## triclinic scandium gallium niobium oxide (ScGaNb2O8) [P-1], +1.5% (010) biaxial strain
r2SCAN results
V/N: 11 Å³ per atom

## BiSbS4 [P-1]
HSE06+D3 results
V/N: 24 Å³ per atom

## trigonal ytterbium oxysulfide [P-3m1]
HSE06 results
V/N: 15 Å³ per atom

## cubic rhenium germanide (Re3Ge) [Pm-3n]
HSE06 results
V/N: 15 Å³ per atom